1. monoclinic HfO2 (P21/c), Sn on Hf's site next to a vacancy of O, charge +1, spin 1/2, on the O site with 3 Hf at a mean 2.08 Å, about C1 symmetry: DD-PBE0 on HSE06 geometries (remark: this charge is never the stable one) summed spin population Σρ(Hf) 0.10 electrons, summed spin population Σρ(O) 0.50 electrons, summed spin population Σρ(Sn) 0.40 electrons
2. ordered Hf₀.₅Zr₀.₅O₂ (Pc, monoclinic), N in an interstitial position (Nᵢ), polar orthorhombic, layer-by-layer Hf/Zr ordering on (001), defect charge +2, total spin 1/2, defect point group ≈ C1: r2SCAN on HSE06 geometries summed spin population Σρ(Hf) 0.03 electrons, summed spin population Σρ(N) 0.56 electrons, summed spin population Σρ(O) 0.41 electrons, summed spin population Σρ(Zr) 0.00 electrons
3. hafnium(IV) silicate (HfSiO₄) (I4₁/amd, tetragonal), missing Si atom (VSi), Q = +1, S = 3/2, point group ~Cs: r2SCAN on HSE06 geometries (remark: this charge is never the stable one; a lower, rearranged state exists; the state is in doubt; the ground state is unsure) summed spin population Σρ(Hf) -0.03 electrons, summed spin population Σρ(O) 3.04 electrons, summed spin population Σρ(Si) -0.01 electrons